Task: estimate the r²SCAN on HSE06 geometries result for a vacancy of O next to a vacancy of Zr in monoclinic ZrO2 [P21/c] (charge -3, spin 1/2, on the O site with 3 Zr at a mean 2.09 Å, about C1 symmetry, nucleus: Zr with 6 O at 2.04 to 2.26 Å, with the most spin) (remark: hardly checked against measurements for such a metal; much of the isotropic part may be the PAW potential's error; the isotropic part is numerically unsure by about 3 MHz; the orbital term is left out, and may be large; the isotropic part lacks core polarization; in a test radical the isotropic part was over 25% off the all-electron value).
Answer: isotropic hyperfine parameter a for zirconium-91 -97.5 MHz

Task: estimate the r²SCAN on HSE06 geometries result for Mg on Hf's site in HfZrO4 [Pc] (polar orthorhombic phase, Hf and Zr in alternate (001) planes, charge -1, spin 1/2, about C1 symmetry, nucleus: Zr with 7 O at 2.01 to 2.28 Å, 2.28 Å from the atom with the most spin) (remark: the isotropic part is numerically unsure by about 3 MHz; the isotropic part lacks core polarization; in a test radical the isotropic part was over 25% off the all-electron value).
Answer: isotropic hyperfine parameter a for zirconium-91 7.97 MHz